DFT results

CsNa2BiBr6 (space group R3) | r²SCAN+rVV10 | ΔH<sub>f</sub> -1.45 eV per atom
BaSr<sub>2</sub>Ga<sub>2</sub> intermetallic (space group Cmc2<sub>1</sub>) | r²SCAN+rVV10 | elastic shear modulus 9.3 GPa | modulus of elasticity 23.9 GPa | Poisson's ratio ν 0.29 | calculated density 3.95 g cm⁻³ | bulk modulus −V(∂P/∂V) 18.0 GPa | universal elastic anisotropy index 2.0
Pd<sub>7</sub>SnP<sub>2</sub>Te<sub>2</sub> (space group I4/mmm) | r²SCAN | imaginary dielectric function ε<sub>2</sub> (interband only) at 3 eV 8.4 | imaginary dielectric function ε<sub>2</sub> (interband only) at 5 eV 5.0
barium nitridoborate (space group P2<sub>1</sub>2<sub>1</sub>2<sub>1</sub>) | r²SCAN | m<sub>h</sub>* along b 4.6 m0 | hole effective mass along a 5.2 m0 | c-axis hole effective mass 20 m0
lithium silver thorium telluride (LiAgThTe<sub>3</sub>) (space group Cmcm) | r²SCAN+rVV10 | calculated minimum vertical gap between the valence and conduction bands 1.14 eV | bandgap calculated with spin–orbit coupling (SOC) 1.07 eV
cobalt titanium sulfide (CoTi<sub>3</sub>S<sub>6</sub>) (space group P6<sub>3</sub>22) | HSE06 | calculated spin-resolved band gap (one channel) 1.26 eV
lead europium copper fluoride (PbEuCu<sub>2</sub>F<sub>8</sub>) (space group I422) | r²SCAN | Eu-projected spin moment magnitude from a calculation with spin-orbit coupling 6.29 μ_B | Cu-projected spin moment magnitude from a calculation with spin-orbit coupling 0.59 μ_B | net μ<sub>spin</sub> (SOC) 4.98 μB per formula unit
MgZn<sub>2</sub>Ga<sub>5</sub> intermetallic (space group Immm) | r²SCAN | L* 93 | redness (a*) 0.00 | colour coordinate b* 1 | chroma (C*<sub>ab</sub>) 1
Zr<sub>5</sub>Cu<sub>3</sub> intermetallic (space group P4/mmm) | r²SCAN | shortest Zr–Cu bond length 2.83 Å
magnesium mercury cadmium selenide (MgHg<sub>2</sub>CdSe<sub>4</sub>) (space group I-42m) | HSE06 | calculated minimum vertical gap between the valence and conduction bands 1.13 eV | bandgap calculated with spin–orbit coupling (SOC) 1.01 eV | calculated spin-orbit-corrected direct band-gap energy 1.01 eV
K2SnCl4 (space group Cmmm) | r²SCAN+rVV10 | splitting of the top two valence bands 1.89 eV
KMnThS3 (space group Cmcm) | HSE06 | calculated spin-resolved band gap (one channel) 2.97 eV
rubidium sodium magnesium phosphide (RbNaMg<sub>2</sub>P<sub>2</sub>) (space group P4mm) | r²SCAN+rVV10 | Rb 4p orbital occupancy per atom 6.0 | band center ε_4p − E<sub>VBM</sub> of occupied Rb states -11.27 eV | P 3p orbital occupancy per atom 4.9 | band center ε_3p − E<sub>VBM</sub> of occupied P states -1.36 eV
L10 CoNi | r²SCAN | NN Co–Co separation 2.43 Å | NN Ni–Ni separation 2.43 Å
iron platinum (space group Pmma) | r²SCAN | shortest Fe–Pt bond length 2.67 Å
Rb2VI4Br2 (space group C2/m) | r²SCAN+U+rVV10 shifted to the HSE06 gap | static refractive index n(0) 2.47 | optical dielectric constant 6.09 | index of refraction at 589 nm 1.73 | long-wavelength refractive-index anisotropy 0.445 | optical anisotropy Δn (589 nm) 0.771 | photon energy at which the direct absorption coefficient reaches 1 μm⁻¹ 1.09 eV
barium palladium zinc germanide (Ba<sub>2</sub>Pd<sub>6</sub>ZnGe) (space group C2/m) | r²SCAN | imaginary dielectric function ε<sub>2</sub> (interband only) at 0.5 eV 39 | imaginary dielectric function ε<sub>2</sub> (interband only) at 0.75 eV 25 | imaginary dielectric function ε<sub>2</sub> (interband only) at 1 eV 18 | imaginary dielectric function ε<sub>2</sub> (interband only) at 1.25 eV 18 | imaginary dielectric function ε<sub>2</sub> (interband only) at 1.5 eV 20 | imaginary dielectric function ε<sub>2</sub> (interband only) at 2 eV 19
palladium hexafluoroantimonate (space group P-1) | r²SCAN+rVV10 | electron band mass 6.70 m0
Mg<sub>2</sub>ZrRh<sub>4</sub>Ga intermetallic (space group P4/mmm) | r²SCAN | DOS at the Fermi level 0.23 per eV per atom
Ca3Pd2Zn4 (space group C2/m) | r²SCAN | single-crystal elastic constant C46 -1.1 GPa
tetragonal PrCo4B4 (space group P42/n) | r²SCAN | average QTAIM atomic volume of Pr 17.3 Å^3 | average QTAIM atomic volume of Co 10.6 Å^3 | average QTAIM atomic volume of B 8.6 Å^3
CaLa2N (space group P-3m1) | r²SCAN+rVV10 | average QTAIM atomic volume of Ca 32.6 Å^3 | average QTAIM atomic volume of La 31.2 Å^3 | average QTAIM atomic volume of N 16.0 Å^3
DyRu3B2 (space group P6/mmm) | r²SCAN | single-crystal elastic constant C11 379 GPa | single-crystal elastic constant C12 192 GPa | single-crystal elastic constant C13 147 GPa | single-crystal elastic constant C33 419 GPa | single-crystal elastic constant C44 122 GPa
V<sub>2</sub>Zn<sub>2</sub>Ga intermetallic (space group Cmcm) | r²SCAN | magnetic moment 0.00 μ_B/atom